Relaxed structures from a DFT study of an ordered monolayer of the silanetriol C11H27NO3Si (O-H* + R-Si(OH)3 → O-Si(OH)2R* + H2O, R = 11-aminoundecyl) on β-Si3N4(0001) with 6.0 OH and 6.0 NH per nm²

They can include metastable forms, forms that only their symmetry keeps from distorting, and reference structures, such as a clean host or a free molecule. Many lattices were held, and may come from another functional. Learned potentials proposed many of the starting structures, and made any amorphous part.

A slab (22 C, 62 H, 22 N, 7 O and 17 Si atoms), relaxed in rev-vdW-DF2 with the first 20 atoms held:
130
Lattice="6.5791 3.7984 0 -6.5791 3.7984 0 0 0 48" pbc="T T F"
H 1.971 1.461 1
H 4.328 4.775 1
H 0.28 5.159 1
H -0.657 2.727 1.36
H -3.89 3.005 1.359
H -2.033 5.664 1.36
Si 1.52 2.207 2.197
N -0.203 2.392 2.197
N -4.406 2.779 2.197
N 2.193 3.798 2.197
Si 3.908 4.011 2.197
Si 1.152 5.177 2.197
N -1.97 6.225 2.197
N 1.97 1.372 3.649
Si -1.152 2.42 3.649
Si -3.908 3.586 3.649
N -2.193 3.798 3.649
N 4.406 4.818 3.649
N 0.203 5.205 3.649
Si -1.52 5.389 3.649
Si 1.516 2.206 5.118
N -0.214 2.393 5.11
N -4.407 2.801 5.12
N 2.192 3.801 5.118
Si 3.91 4.006 5.104
Si 1.152 5.187 5.11
N -1.973 6.209 5.106
N 1.968 1.394 6.598
Si -1.152 2.408 6.582
Si -3.927 3.599 6.604
N 4.403 4.814 6.556
N 0.202 5.201 6.565
Si -1.52 5.381 6.574
N -2.201 3.788 6.685
N -0.155 2.388 7.985
N -4.472 2.771 8.016
Si 3.902 4.027 8.01
Si 1.123 5.161 8.03
N -2.013 6.258 7.957
Si 1.549 2.26 8.051
N 2.203 3.84 8.092
H -0.603 2.845 8.785
H -3.839 2.867 8.818
H -2.043 5.684 8.801
O 4.344 4.76 9.432
O 0.177 5.028 9.399
O 1.976 1.593 9.521
H -5.789 4.209 9.693
H 5.279 4.494 9.702
O 0.045 7.547 10.167
H 3.515 3.848 10.58
Si 0.375 6.027 10.709
Si 2.029 2.109 11.143
O 1.987 6.054 11.124
H -0.124 3.294 11.306
O 2.911 3.499 11.3
H 2.369 5.163 11.355
H -0.302 1.574 11.517
H -3.97 3.769 11.707
C 0.317 2.426 11.827
O -3.76 4.714 11.935
H -1.716 5.599 11.999
C -0.641 5.703 12.203
H -0.311 4.748 12.625
H 5.743 3.937 12.914
C -0.357 6.803 13.242
H -1.853 1.785 13.305
H 0.729 7.005 13.289
C 0.167 2.565 13.357
H -1.786 3.536 13.352
H 0.711 3.451 13.738
H 0.649 1.701 13.848
C -1.314 2.631 13.774
H -2.806 5.61 14.22
H 3.786 3.569 14.383
C -0.846 6.465 14.649
C 4.212 2.639 14.807
H -0.419 5.494 14.966
H 3.004 5.61 15.113
H -3.493 3.571 15.242
C -1.562 2.592 15.283
H -0.434 7.215 15.351
C -3.051 2.636 15.639
H -1.11 1.676 15.71
H -1.042 3.439 15.772
H 1.798 1.761 16.017
H 1.902 3.521 16.143
C 3.816 2.517 16.276
C 2.316 2.579 16.553
H -2.357 5.369 16.686
H 4.316 3.324 16.848
H 1.22 5.596 16.915
C -3.339 2.534 17.14
H -5.244 3.55 17.071
H 3.662 5.386 17.533
C 1.747 6.399 17.466
H -2.807 3.344 17.676
H -0.029 1.807 17.916
C 2.023 2.492 18.049
H 0.139 3.558 18.071
H 2.432 1.54 18.439
C 0.55 2.596 18.433
H 2.585 3.294 18.566
H -0.626 5.635 18.605
H 6.122 3.579 18.811
C 1.406 6.289 18.954
C -0.1 6.405 19.203
H 1.775 5.325 19.353
H -4.636 3.269 19.528
H -1.764 1.92 19.855
C 0.336 2.485 19.943
H -1.485 3.648 20.062
H -2.543 5.708 20.16
H 0.72 1.506 20.292
C -1.119 2.652 20.375
H 0.956 3.251 20.45
H 4.251 3.637 20.499
C -0.521 6.266 20.666
C -2.03 6.42 20.831
H -0.206 5.283 21.06
H 0.002 7.025 21.28
C -1.312 2.506 21.883
H -1.135 1.454 22.169
N -2.466 6.12 22.207
H 3.135 2.6 22.331
N -2.675 2.88 22.281
H -2.737 3.909 22.309
H -0.528 3.106 22.4
H 4.656 2.88 22.873
H -2.866 2.557 23.232

A slab (22 C, 62 H, 22 N, 7 O and 17 Si atoms), relaxed in rev-vdW-DF2 with the first 20 atoms held:
130
Lattice="6.5791 3.7984 0 -6.5791 3.7984 0 0 0 48" pbc="T T F"
H 1.971 1.461 1
H 4.328 4.775 1
H 0.28 5.159 1
H -0.657 2.727 1.36
H -3.89 3.005 1.359
H -2.033 5.664 1.36
Si 1.52 2.207 2.197
N -0.203 2.392 2.197
N -4.406 2.779 2.197
N 2.193 3.798 2.197
Si 3.908 4.011 2.197
Si 1.152 5.177 2.197
N -1.97 6.225 2.197
N 1.97 1.372 3.649
Si -1.152 2.42 3.649
Si -3.908 3.586 3.649
N -2.193 3.798 3.649
N 4.406 4.818 3.649
N 0.203 5.205 3.649
Si -1.52 5.389 3.649
Si 1.513 2.208 5.099
N -0.218 2.388 5.106
N -4.397 2.79 5.108
N 2.191 3.8 5.13
Si 3.915 4.006 5.126
Si 1.153 5.189 5.119
N -1.949 6.218 5.114
N 1.978 1.385 6.549
Si -1.167 2.402 6.57
Si -3.897 3.605 6.567
N -2.185 3.798 6.633
N 4.387 4.8 6.612
N 0.233 5.232 6.601
Si -1.498 5.391 6.592
N -0.162 2.405 7.941
Si 1.53 2.224 7.992
N -4.376 2.768 8.005
N -2.022 6.219 7.99
Si 3.913 3.983 8.086
Si 1.172 5.188 8.067
N 2.195 3.799 8.18
H -3.617 2.754 8.698
H -0.674 2.39 8.825
H -2.15 5.598 8.804
H -4.886 4.243 9.322
O 1.888 1.411 9.404
O 4.372 4.743 9.494
O 0.342 5.321 9.474
H 0.925 2.428 10.336
O -1.922 4.391 10.274
H -2.509 3.723 10.717
Si -0.333 4.492 10.699
O 0.241 2.941 10.853
Si 4.137 4.693 11.138
O -3.311 2.338 11.335
H 3.605 2.333 11.501
H 2.17 3.334 11.511
H -0.417 1.676 11.653
O -1.018 0.935 11.943
C 3.198 3.285 11.886
H -3.713 2.492 12.21
C -0.126 5.228 12.397
H -0.366 6.303 12.442
H 0.926 5.105 12.716
H -0.956 3.316 12.998
H -2.096 4.646 13.074
C -1.048 4.378 13.29
C 3.141 3.253 13.43
H -4.141 5.006 13.438
H 1.154 2.399 13.567
H 4.152 3.086 13.846
H 2.815 4.233 13.837
C 2.173 2.167 13.927
C -0.85 4.4 14.805
H -1.415 2.333 14.893
H -2.763 3.449 15.071
H 0.214 4.232 15.056
H -1.123 5.384 15.233
H -4.997 3.665 15.336
C 2.142 1.957 15.444
C -1.714 3.28 15.385
H 0.213 0.965 15.493
H -3.41 5.579 15.816
C 1.243 0.785 15.858
H 1.798 2.884 15.945
H 4.415 4.769 16.701
C -1.692 3.065 16.891
H 3.005 5.812 16.872
H -0.652 2.915 17.239
H 0.721 6.008 17.237
C -2.547 1.852 17.254
H -2.065 3.966 17.416
C -5.366 4.318 17.365
H -0.683 7.066 17.396
H -4.332 4.161 17.731
C 0.352 6.912 17.76
H 0.845 1.421 17.892
H 3.484 3.228 18.439
H 2.075 4.279 18.575
C -2.618 1.517 18.739
C 3.081 4.094 19
H -1.601 1.34 19.138
H -0.161 4.545 19.165
H -3.014 2.388 19.298
H -1.568 5.601 19.303
C 0.324 6.653 19.268
H 1.361 6.492 19.626
C -0.535 5.454 19.674
H -0.038 7.557 19.794
H 2.465 1.632 20.185
H 1.054 2.695 20.186
C 2.94 3.724 20.475
C 2.025 2.517 20.685
H 3.939 3.526 20.905
H 2.539 4.594 21.03
H -0.942 3.08 21.12
H -2.407 4.084 21.164
C -0.565 5.212 21.184
C -1.379 3.983 21.58
H 0.464 5.087 21.567
H -0.974 6.106 21.694
H -5.335 4.005 21.914
C 1.763 2.195 22.152
N 0.826 1.068 22.276
H 1.293 3.063 22.645
H 2.737 2.021 22.663
N -1.352 3.784 23.035
H 0.596 0.899 23.258
H -1.766 2.881 23.28
H -1.902 4.506 23.508

A slab (22 C, 62 H, 22 N, 7 O and 17 Si atoms), relaxed in rev-vdW-DF2 with the first 20 atoms held:
130
Lattice="6.5791 3.7984 0 -6.5791 3.7984 0 0 0 48" pbc="T T F"
H 1.971 1.461 1
H 4.328 4.775 1
H 0.28 5.159 1
H -0.657 2.727 1.36
H -3.89 3.005 1.359
H -2.033 5.664 1.36
Si 1.52 2.207 2.197
N -0.203 2.392 2.197
N -4.406 2.779 2.197
N 2.193 3.798 2.197
Si 3.908 4.011 2.197
Si 1.152 5.177 2.197
N -1.97 6.225 2.197
N 1.97 1.372 3.649
Si -1.152 2.42 3.649
Si -3.908 3.586 3.649
N -2.193 3.798 3.649
N 4.406 4.818 3.649
N 0.203 5.205 3.649
Si -1.52 5.389 3.649
Si 1.517 2.207 5.113
N -0.214 2.398 5.104
N -4.409 2.794 5.115
N 2.197 3.8 5.128
Si 3.915 4.006 5.107
Si 1.149 5.181 5.114
N -1.957 6.214 5.112
N 1.982 1.396 6.577
Si -1.152 2.429 6.575
Si -3.937 3.591 6.598
N 4.403 4.83 6.556
N 0.204 5.162 6.574
Si -1.515 5.391 6.59
N -2.211 3.801 6.701
N -0.138 2.407 7.956
N -4.508 2.747 7.983
Si 3.917 4.053 8.014
Si 1.126 5.127 8.049
N -1.964 6.293 7.984
Si 1.552 2.212 8.051
N 2.229 3.803 8.171
H -0.577 2.848 8.766
H -2.203 5.694 8.785
H -4.019 2.991 8.853
O 0.24 4.943 9.443
O 4.461 4.896 9.357
O 1.991 1.496 9.475
H 5.936 4.041 9.802
H -5.171 4.57 9.819
O -0.02 7.396 10.434
H 2.38 3.595 10.61
O -3.582 2.851 10.745
Si -0.305 5.795 10.735
H -3.097 3.71 10.804
O -1.931 5.405 10.816
Si 3.895 5.265 10.876
H -2.554 6.097 11.144
O 2.976 3.947 11.311
H -0.856 2.684 11.955
C -1.434 1.777 12.22
H -0.698 0.963 12.285
C 0.455 5.413 12.387
H 0.774 4.359 12.456
H 1.38 6.008 12.456
H -0.964 6.733 13.423
H -2.805 2.861 13.532
C -2.143 1.975 13.575
H -1.282 5.015 13.646
C -0.465 5.757 13.575
H 3.771 4.911 13.773
H -0.525 3.004 14.594
H -0.507 1.249 14.793
C -1.18 2.127 14.755
H 1.078 6.61 14.816
C 0.318 5.807 14.888
H 0.891 4.866 15.005
H -2.583 3.154 16.041
H 5.434 3.15 16.011
C -1.921 2.266 16.085
C -0.539 6.031 16.132
H -1.263 5.201 16.238
H 3.981 5.197 16.214
H -0.334 3.242 17.194
C -1.012 2.376 17.309
H 1.004 6.998 17.297
H -0.359 1.484 17.364
C 0.309 6.14 17.399
H 0.955 5.243 17.482
H -2.449 3.411 18.548
C -1.803 2.513 18.61
H 5.429 3.384 18.617
H -2.497 1.655 18.707
C -0.495 6.294 18.689
H -1.172 5.426 18.808
H -5.515 3.499 19.8
H -0.237 3.454 19.779
H -0.308 1.697 19.948
C -0.939 2.602 19.868
C 0.402 6.416 19.919
H 1.081 5.541 19.963
C -1.773 2.762 21.139
H -2.395 3.675 21.051
H -2.49 1.92 21.213
H 5.537 3.596 21.206
C -0.353 6.529 21.242
H -0.994 5.637 21.378
H -0.199 3.64 22.342
H -5.362 3.776 22.293
C -0.953 2.834 22.427
H 1.292 5.818 22.449
C 0.588 6.673 22.436
H -0.38 1.896 22.552
H -2.348 4.049 23.541
H -2.621 2.312 23.718
C -1.825 3.077 23.659
H 5.718 3.788 23.777
C -0.124 6.763 23.785
H -0.701 5.834 23.956
H -5.176 4.119 24.779
H -0.146 3.721 24.859
H 1.612 6.166 24.927
C 0.85 6.974 24.938
C -1.052 3.085 24.975
H -0.699 2.065 25.208
H -2.191 4.492 25.976
N -1.929 3.507 26.077
N 0.137 7.086 26.219
H -0.346 6.207 26.426
H -5.774 3.433 26.98
H -1.463 3.402 26.98

A slab (11 C, 37 H, 21 N, 5 O and 16 Si atoms), relaxed in rev-vdW-DF2 with the first 20 atoms held:
90
Lattice="6.5791 3.7984 0 -6.5791 3.7984 0 0 0 48" pbc="T T F"
H 1.971 1.461 1
H 4.328 4.775 1
H 0.28 5.159 1
H -0.657 2.727 1.36
H -3.89 3.005 1.359
H -2.033 5.664 1.36
Si 1.52 2.207 2.197
N -0.203 2.392 2.197
N -4.406 2.779 2.197
N 2.193 3.798 2.197
Si 3.908 4.011 2.197
Si 1.152 5.177 2.197
N -1.97 6.225 2.197
N 1.97 1.372 3.649
Si -1.152 2.42 3.649
Si -3.908 3.586 3.649
N -2.193 3.798 3.649
N 4.406 4.818 3.649
N 0.203 5.205 3.649
Si -1.52 5.389 3.649
Si 1.517 2.202 5.116
N -0.216 2.388 5.114
N -4.404 2.792 5.112
N 2.192 3.797 5.12
Si 3.91 4.006 5.109
Si 1.154 5.182 5.106
N -1.961 6.214 5.112
N 1.986 1.39 6.579
Si -1.157 2.405 6.584
Si -3.919 3.594 6.588
N 4.376 4.82 6.57
N 0.21 5.182 6.564
Si -1.513 5.386 6.584
N -2.197 3.793 6.682
N -0.158 2.356 7.978
N -4.46 2.739 7.982
Si 3.89 4.028 8.031
Si 1.148 5.134 8.016
N -1.976 6.275 7.978
Si 1.537 2.186 8.064
N 2.19 3.78 8.146
H -0.699 2.428 8.841
H -3.88 2.92 8.806
H -2.001 5.698 8.821
O 4.324 4.847 9.409
O 0.199 5.158 9.405
O 1.99 1.469 9.495
H 1.297 0.875 9.9
H 0.432 4.458 10.044
H 0.046 6.669 10.144
O 6.494 3.759 10.584
H 3.274 2.448 10.663
Si 4.894 4.153 10.812
H -1.12 3.36 11.053
O 4.062 2.773 11.156
H 0.218 2.453 11.809
C -0.817 2.815 11.971
H 0.054 5.423 12.029
C -1.756 1.612 12.174
H -2.801 1.962 12.277
H -5.566 3.767 12.934
H 1.223 4.476 12.971
C 0.205 4.916 12.997
H -1.507 1.101 13.122
C -0.827 3.799 13.144
H -1.836 4.249 13.223
H 1.902 2.163 13.774
H -4.406 2.857 13.903
C -5.423 3.298 13.927
H -0.647 3.244 14.084
C 0.128 5.976 14.097
H -0.89 6.412 14.092
H 2.916 4.345 14.562
H -3.458 5.082 14.693
C 2.1 1.707 14.764
C -5.481 4.377 15.011
H 0.075 0.997 15.077
H 0.253 5.498 15.088
H -2.688 2.707 15.395
H 4.133 3.455 15.486
C 3.123 3.897 15.553
C 2.093 2.802 15.834
H 1.08 3.241 15.903
H -5.284 3.92 16.001
N -2.412 2.215 16.251
C 3.153 5.005 16.601
H 2.13 5.427 16.714
H 2.297 2.347 16.823
H -2.339 2.927 16.982
H 3.43 4.576 17.58

A slab (11 C, 37 H, 21 N, 5 O and 16 Si atoms), relaxed in rev-vdW-DF2 with the first 20 atoms held:
90
Lattice="6.5791 3.7984 0 -6.5791 3.7984 0 0 0 48" pbc="T T F"
H 1.971 1.461 1
H 4.328 4.775 1
H 0.28 5.159 1
H -0.657 2.727 1.36
H -3.89 3.005 1.359
H -2.033 5.664 1.36
Si 1.52 2.207 2.197
N -0.203 2.392 2.197
N -4.406 2.779 2.197
N 2.193 3.798 2.197
Si 3.908 4.011 2.197
Si 1.152 5.177 2.197
N -1.97 6.225 2.197
N 1.97 1.372 3.649
Si -1.152 2.42 3.649
Si -3.908 3.586 3.649
N -2.193 3.798 3.649
N 4.406 4.818 3.649
N 0.203 5.205 3.649
Si -1.52 5.389 3.649
Si 1.51 2.205 5.107
N -0.219 2.397 5.106
N -4.393 2.789 5.112
N 2.19 3.798 5.133
Si 3.912 4.005 5.112
Si 1.151 5.188 5.121
N -1.96 6.213 5.113
N 1.957 1.376 6.566
Si -1.154 2.414 6.581
Si -3.911 3.597 6.581
N 4.394 4.816 6.571
N 0.225 5.239 6.594
Si -1.501 5.397 6.592
N -2.193 3.803 6.681
Si 1.543 2.233 8.025
N -0.142 2.44 7.953
N -4.399 2.755 8.037
Si 3.907 4.032 8.042
N -1.999 6.264 7.991
Si 1.126 5.164 8.092
N 2.203 3.811 8.181
H -3.579 2.605 8.645
H -0.575 2.849 8.785
H -2.255 5.649 8.768
H -4.661 4.157 9.099
O 4.378 4.932 9.337
O 1.972 1.328 9.361
O 0.234 5.078 9.465
H -0.315 5.804 9.836
H 0.591 1.438 10.488
Si 4.938 4.672 10.877
H -3.087 3.519 10.977
O -0.189 1.58 11.082
O 5.126 3.016 11.053
H -2.197 6.307 11.431
H 2.725 5.023 11.824
H 2.32 1.843 11.988
C -2.893 3.168 12.01
C 3.73 5.427 12.058
H -1.901 3.574 12.289
H -4.956 3.322 12.623
H 0.835 3.671 12.837
C -3.973 3.719 12.943
C -4.06 5.243 13.002
H 3.954 5.112 13.092
H -3.089 5.662 13.339
H 0.484 1.363 13.688
H -0.577 5.612 13.715
C 1.408 1.915 13.943
C 1.12 3.412 13.876
H -3.797 3.316 13.96
H 2.033 3.991 14.107
H 4.587 3.704 14.515
H -0.921 3.286 14.588
C 0.003 3.851 14.824
C -0.282 5.35 14.751
H 0.655 5.907 14.944
H 1.668 1.627 14.983
C 4.899 3.512 15.557
H -2.29 5.233 15.558
H 5.823 4.103 15.713
C -1.366 5.824 15.72
H 0.277 3.578 15.864
N 3.501 5.432 16.184
H -2.25 2.22 16.322
H 2.887 3.439 16.336
C 3.81 4.026 16.49
H -1.047 5.617 16.761
H 2.773 5.793 16.805
H 4.122 3.858 17.544

A slab (11 C, 37 H, 21 N, 5 O and 16 Si atoms), relaxed in rev-vdW-DF2 with the first 20 atoms held:
90
Lattice="6.5791 3.7984 0 -6.5791 3.7984 0 0 0 48" pbc="T T F"
H 1.971 1.461 1
H 4.328 4.775 1
H 0.28 5.159 1
H -0.657 2.727 1.36
H -3.89 3.005 1.359
H -2.033 5.664 1.36
Si 1.52 2.207 2.197
N -0.203 2.392 2.197
N -4.406 2.779 2.197
N 2.193 3.798 2.197
Si 3.908 4.011 2.197
Si 1.152 5.177 2.197
N -1.97 6.225 2.197
N 1.97 1.372 3.649
Si -1.152 2.42 3.649
Si -3.908 3.586 3.649
N -2.193 3.798 3.649
N 4.406 4.818 3.649
N 0.203 5.205 3.649
Si -1.52 5.389 3.649
Si 1.51 2.205 5.111
N -0.22 2.385 5.104
N -4.389 2.79 5.108
N 2.19 3.801 5.141
Si 3.915 4.004 5.124
Si 1.155 5.192 5.114
N -1.962 6.21 5.113
N 1.954 1.379 6.575
Si -1.156 2.398 6.578
Si -3.902 3.603 6.572
N -2.186 3.794 6.644
N 4.417 4.778 6.608
N 0.232 5.261 6.585
Si -1.498 5.382 6.582
Si 1.517 2.228 8.039
N -0.159 2.462 7.955
N -4.35 2.744 8.012
N -2.024 6.197 8.024
Si 3.916 3.999 8.094
Si 1.163 5.173 8.065
N 2.201 3.802 8.21
H -3.545 2.673 8.651
H -0.615 2.967 8.729
H -2.503 5.549 8.667
H -4.664 4.168 9.163
H -0.608 5.841 9.151
O 1.967 1.343 9.374
O 4.411 4.747 9.446
O 0.167 5.257 9.372
O -1.793 3.32 10.25
H 0.625 1.401 10.639
H -1.201 4.001 10.626
Si -1.665 1.744 10.799
H 2.076 6.109 11.173
O -0.146 1.348 11.255
H 2.016 4.353 11.326
C 2.288 5.277 11.871
H -0.34 5.96 11.894
C 3.781 5.244 12.233
H -0.317 4.279 12.491
H 4.042 4.291 12.724
H -2.798 5.923 12.715
C -0.104 5.331 12.774
H -2.58 2.234 12.978
C 1.385 5.451 13.093
H 1.59 6.439 13.547
H 1.398 2.399 13.586
H -2.657 4.378 13.566
C -2.494 5.466 13.679
H 1.655 4.701 13.861
C -1.011 5.738 13.933
H -0.86 6.816 14.132
H -0.924 2.85 14.422
H -5.034 4.635 14.391
C 1.699 1.922 14.539
C 3.18 2.179 14.798
H 3.348 3.267 14.935
H -0.698 5.211 14.856
H -0.905 1.203 15.061
C -0.695 2.258 15.325
C 0.786 2.408 15.665
H -3.102 5.495 15.748
H 3.308 5.459 15.716
H 1.002 3.473 15.885
N -3.033 2.617 15.996
C -1.635 2.685 16.446
H 1.019 1.851 16.594
H -3.677 2.871 16.75
H -1.423 3.734 16.724
H -1.425 2.069 17.348

A slab (12 H, 20 N, 3 O and 15 Si atoms), relaxed in rev-vdW-DF2 with the first 20 atoms held:
50
Lattice="6.5791 3.7984 0 -6.5791 3.7984 0 0 0 48" pbc="T T F"
H 1.971 1.461 1
H 4.328 4.775 1
H 0.28 5.159 1
H -0.657 2.727 1.36
H -3.89 3.005 1.359
H -2.033 5.664 1.36
Si 1.52 2.207 2.197
N -0.203 2.392 2.197
N -4.406 2.779 2.197
N 2.193 3.798 2.197
Si 3.908 4.011 2.197
Si 1.152 5.177 2.197
N -1.97 6.225 2.197
N 1.97 1.372 3.649
Si -1.152 2.42 3.649
Si -3.908 3.586 3.649
N -2.193 3.798 3.649
N 4.406 4.818 3.649
N 0.203 5.205 3.649
Si -1.52 5.389 3.649
Si 1.51 2.202 5.114
N -0.218 2.396 5.106
N -4.396 2.792 5.114
N 2.193 3.796 5.135
Si 3.915 4.006 5.111
Si 1.156 5.185 5.114
N -1.962 6.211 5.112
N 1.943 1.372 6.578
Si -1.155 2.409 6.578
Si -3.909 3.6 6.589
N 4.397 4.814 6.566
N 0.223 5.214 6.584
Si -1.505 5.399 6.589
N -2.187 3.801 6.679
N -0.16 2.427 7.996
N -4.393 2.743 8.025
Si 1.152 5.162 8.047
N -1.984 6.276 7.973
Si 1.558 2.209 8.063
Si 3.91 4.028 8.051
N 2.204 3.805 8.199
H -0.483 3.163 8.638
H -3.587 2.618 8.657
H -1.957 5.739 8.842
H -1.28 1.424 9.27
H -4.711 4.198 9.265
O 2.015 1.367 9.398
O 4.365 4.916 9.368
O 0.119 5.121 9.36
H 0.557 4.823 10.179
